Simulation summary

substitutional F on the O site in amorphous Ga-Zn-O (Ga:Zn = 1:2), O site originally coordinated by two Ga at 1.83 and 1.85 Å and one Zn at 1.99 Å
functional: DD-PBE0
remark: a learned potential made the glass; not checked against measurements; one site in one model
reaction energy ΔE for V_O (charge 0) + ½F₂ → filled site (charge +1) with EF at the conduction band minimum (negative if favourable): -3.44 eV
reaction energy ΔE for V_O (charge +2) + ½F₂ → filled site (charge +1) with EF at the conduction band minimum (negative if favourable): -6.03 eV

single N-for-O substitution in amorphous-phase InGaZnO₄, threefold O site in the pristine host, with Ga at 1.84 Å, Zn at 1.96 Å and In at 2.19 Å
functional: r2SCAN
remark: a learned potential made the glass; not checked against measurements, and a related check on crystals missed; one site in one model; includes a lasting rearrangement of the glass
reaction energy ΔE for V_O (charge 0) + ½N₂ → filled site (charge -1) with EF at the conduction band minimum (negative if favourable): 0.23 eV
reaction energy ΔE for V_O (charge +2) + ½N₂ → filled site (charge -1) with EF at the conduction band minimum (negative if favourable): 1.21 eV

nitrogen-on-oxygen substitutional defect in amorphous indium-gallium-zinc oxide (In:Ga:Zn molar ratio of 3:1:1), fourfold O site in the pristine host, with Zn at 2.07 Å and In at 2.12, 2.16 and 2.22 Å
functional: HSE06 (relaxed in HSE06)
remark: a learned potential made the glass; not checked against measurements, and a related check on crystals missed; one site in one model
reaction energy ΔE for V_O (charge 0) + ½N₂ → filled site (charge -1) with EF at the conduction band minimum (negative if favourable): 0.11 eV
reaction energy ΔE for V_O (charge +2) + ½N₂ → filled site (charge -1) with EF at the conduction band minimum (negative if favourable): -0.01 eV

Cl on O's site in amorphous In-Ga-Zn oxide (In:Ga:Zn = 5:1:3), at an O site originally bonded to Zn at 1.99 Å, In at 2.05 Å, In at 2.09 Å
functional: HSE06
remark: a learned potential made the glass; not checked against measurements; one site in one model
reaction energy ΔE for V_O (charge 0) + ½Cl₂ → filled site (charge +1) with EF at the conduction band minimum (negative if favourable): -1.77 eV
reaction energy ΔE for V_O (charge +2) + ½Cl₂ → filled site (charge +1) with EF at the conduction band minimum (negative if favourable): -1.81 eV